- Cs₃I₁₂Pb₄Rb in Pm: MACE-MPA-0 (machine-learned potential) transverse acoustic velocity v_T in polycrystalline form 0.987 km s⁻¹, Debye temperature Θ_D from the average sound velocity 90.19 K
- Ba₄O₁₂PbZr₃ in Im3̄m: r2SCAN lowest optical phonon frequency at Γ (imaginary shown as negative) 51.64 cm⁻¹, mean high-frequency relative permittivity 4.588, polarization-averaged long-wavelength refractive index 2.142, n_e − n_o 0.000
- CuPt₂ in C2/c: OFR2 near-Fermi-level density of states (DOS, window half-width ≈ 0.2 eV) 1.120 states/eV per atom
- KGeSb in P63mc: MACE-MPA-0 (machine-learned potential) B_0 31 GPa
- GaInO₆Zn₃ in R3m: LDA average volume per atom 11.5 A^3/atom
- LaZr2Ir2 in I4/mmm: optB88-vdW average volume per atom 23.0 A^3/atom
- As₂Cd₂CsK in P4mm: PET-OMAD-S (machine-learned potential) B_0 21 GPa
- Z-phase CrNTa: HSE06 ΔH_f -0.55 eV/atom